Computed values

Compound; Space group; System; Method; Remark; log10 permeability in atoms/(m·s) at 100 °C; log10 permeability in atoms/(m·s) at 400 °C; log10 permeability in atoms/(m·s) at 800 °C
Nb2N (diniobium nitride); P-31m; diffusion of interstitial carbon, C on the N site with that N atom displaced, fastest direction, in the (001) plane, 1 bar each of CH4 and H2, dilute limit, no compound formation; r²SCAN+rVV10 + harmonic transition-state theory on rescaled r²SCAN geometries and vibrations; "not checked against measurements; the lowest interstitial has a host atom off its site, which may take a high barrier to reach; in the undisturbed crystal it would dissolve less, bind to vacancies more strongly and perhaps move faster; reaching this path from the most stable site may cost more; beyond the dilute limit, so only a formal value"; -17.4; 2.6; 12.1
Ta2N; P-31m; Br migration by the interstitial mechanism, in the fastest direction, within the (001) plane, under 1 bar each of HBr and H2, as if the solution stayed dilute and no compound formed; PBEsol + harmonic transition-state theory on rescaled r²SCAN geometries and vibrations; "not checked against measurements; the lowest interstitial has a host atom off its site, which may take a high barrier to reach; in the undisturbed crystal it would dissolve less, bind to vacancies more strongly and perhaps move faster; the small cell strains the interstitial, raising its energy; the small cell strains the saddle, raising its energy; reaching this path from the most stable site may cost more"; -97.4; -46.9; -23.4
WSi2; I4/mmm; Cl migration by the interstitial mechanism, in the fastest direction, within the (001) plane, under 1 bar each of HCl and H2, as if the solution stayed dilute and no compound formed; r²SCAN + harmonic transition-state theory; not checked against measurements; -137.1; -68.3; -36.4
Al3Ru2; I4/mmm; diffusion of interstitial bromine, fastest direction, in the (001) plane, at 1 bar Br2, assuming a dilute solution and no compound formation; r²SCAN+rVV10 + harmonic transition-state theory on rescaled r²SCAN geometries and vibrations; "not checked against measurements; the small cell strains the interstitial, raising its energy; the small cell strains the saddle, raising its energy; reaching this path from the most stable site may cost more"; -95.7; -45.4; -22.0